{"formula": "atomic oxygen incorporated interstitially just below the Si-terminated (011) facet of PtSi", "case": "lattice setting b < a < c, 1.3 × 10¹⁴ O atoms/cm², most stable site at depth ≤ 2.37 Å", "xc": "rev-vdW-DF2", "remark": "metastable, as a structure with a displaced host atom lies lower", "maximum displacement of the host atoms [Å]": 0.76, "deformation energy E_def of the host lattice [eV]": 1.45}
{"formula": "reaction MoH2(EtCp)2* → MoH2(cyclo[C(CHCH3)CHCHCHCH])(EtCp)* + H* on Mo(110) precovered with 9.1 H per nm²", "case": "surface cell area 1.75 nm²", "xc": "harmonic transition-state theory on optB88-vdW//rev-vdW-DF2", "remark": "the same calculation in rev-vdW-DF2 missed its lab check on clean surfaces' barriers; may be too fast, as any rise to the separated fragments isn't counted", "log10 of the reactive sticking coefficient at 300 °C, neglecting site blocking by the layer": 0.0}
{"formula": "monoclinic zirconium dioxide", "sg": "P21/c, No. 14", "case": "(C_O + Ga_Zr) complex, charge +2, spin 1/2, on the O site with 3 Zr at a mean 2.09 Å, about C1 symmetry, nucleus: O with 1 Ga at 1.93 Å and 3 Zr at 2.14 to 2.29 Å, 3.07 Å from the atom with the most spin", "xc": "HSE06", "oxygen-17 hyperfine interaction tensor eigenvalue closest to zero [MHz]": -8.83, "¹⁷O principal hyperfine coupling constant (middle by magnitude) [MHz]": -8.87, "largest-magnitude principal value of the ¹⁷O hyperfine tensor [MHz]": -15.9, "core correction A1c to the ¹⁷O Fermi-contact hyperfine coupling [MHz]": 1.69}
{"formula": "alpha-aluminum oxide", "case": "(La_Al + H_i) complex, charge 0, spin 1/2, about C1 symmetry, nucleus: O with 4 Al at 1.87 to 1.97 Å and 1 H at 2.02 Å, 2.02 Å from the atom with the most spin", "xc": "r2SCAN on HSE06 geometries", "remark": "this charge is never the stable one; in a test radical the isotropic part was over 25% off the all-electron value", "¹⁷O A_iso [MHz]": -45.6, "anisotropic ¹⁷O hyperfine coupling constant b (A∥ = a + 2b) [MHz]": -10.7}